{"formula": "monoclinic Sr2TaNb4CO8", "sg": "C2", "case": "two widely spaced dopants", "xc": "GGA-PBEsol", "near-Fermi-level density of states (DOS, window half-width ≈ 0.4 eV) [states/eV per atom]": 0.202}
{"formula": "trigonal AuAgCuIn(11-20)", "sg": "P3m1", "case": "7.5-Å-thick slab", "xc": "r2SCAN meta-GGA", "mean distance to the closest neighbouring atom [Å]": 2.643, "film thickness (nucleus to nucleus) [Å]": 6.730, "minimum nearest-neighbour distance [Å]": 2.491}
{"formula": "triclinic InAlSe2(1 0 0)", "sg": "P-1", "case": "4.9-Å-thick slab", "xc": "HSE06 hybrid DFT", "electron affinity χ [eV]": 3.4}
{"formula": "Zr2Zn2GaAl", "sg": "P-6m2", "case": "(11-20) surface, 4.3 Å film", "xc": "GGA-PBEsol", "γ_surf [J m⁻²]": 1.7}
{"formula": "RhCoAl2", "sg": "Fm-3m", "case": "neutral Rh-on-Co antisite, 32-atom cell, from the pure elements", "xc": "r2SCAN meta-GGA", "ΔEf [eV]": -1.3}
{"formula": "TiVCSi", "sg": "Pmm2", "xc": "v2-sregTM", "near-Fermi-level density of states (DOS, window half-width ≈ 0.4 eV) [states/eV per atom]": 0.634}
{"formula": "trigonal Cs2Sb2Al2O7", "sg": "P-3m1", "xc": "HISS", "calculated electronic band gap [eV]": 5.2}
{"formula": "tetragonal NaBaAgSnSe4(1 0 0)", "sg": "I-4", "case": "3.7-Å-thick slab", "xc": "r2SCAN meta-GGA", "ionization potential [eV]": 6.0}
{"formula": "UO2F2", "case": "Se substituting for F in a sheet, 1 in 14", "xc": "LDA+U+SOC", "remark": "doubtful: the result may have an error that comes from the set-up or the analysis", "electron affinity χ [eV]": 7.8}
{"formula": "tetragonal HfPt2Cu(1 0 0)", "sg": "I4/mmm", "case": "4.0-Å-thick slab", "xc": "r2SCAN+SOC", "remark": "doubtful: it includes the strain energy of another functional's geometry", "γ_surf [J m⁻²]": 2.3}
{"formula": "Ga2AlB5N8", "sg": "Pm", "case": "neutral Li interstitial, 32-atom cell", "xc": "B3PW91", "calculated widest gap in the density of states around EF [eV]": 2.662, "calculated energy of the lowest unoccupied state relative to the highest occupied state [eV]": 1.864, "total magnetization of the cell [μ_B]": 1, "largest local spin magnetic moment μ_spin [μ_B]": 0.092}
{"formula": "monoclinic Sn4S5SeTe2", "sg": "Pm", "case": "chlorine substituting for sulfur (site 5 of 5), substituted fraction x = 1/10", "xc": "r2SCAN+SOC", "near-Fermi-level density of states (DOS, window half-width ≈ 0.4 eV) [states/eV per atom]": 0.242}
{"formula": "tetragonal Sc5Ru4In(1 0 1)", "sg": "P4/mmm", "case": "12.6-Å-thick slab", "xc": "r2SCAN meta-GGA", "work function Φ [eV]": 3.6}
{"formula": "monoclinic FrSeO2F(0 1 0)", "sg": "P2_1/m", "case": "13.2-Å-thick slab", "xc": "GGA-PBEsol", "γ_surf [J m⁻²]": 0.2}
{"formula": "monoclinic Sc3Hf2ZrN6", "sg": "C2/m", "xc": "TM", "near-Fermi-level density of states (DOS, window half-width ≈ 0.4 eV) [states/eV per atom]": 0.243}
{"formula": "Ga3Al5P5Sb3", "sg": "Pmm2", "xc": "HSE06 hybrid DFT", "calculated widest gap in the density of states around EF [eV]": 1.299, "calculated energy of the lowest unoccupied state relative to the highest occupied state [eV]": 1.299}